1. 3C-SiC, tin incorporated on the carbon sublattice: DFT-HSE06 luminescence band width at 300 K for capture of an electron by the defect with charge +1 0.44 eV
2. cubic diamond (C), iron on a lattice site: DD-RSH-CAM (remark: this method missed its lab check on levels) emission linewidth at 300 K for hole capture by the -1 charge state 0.45 eV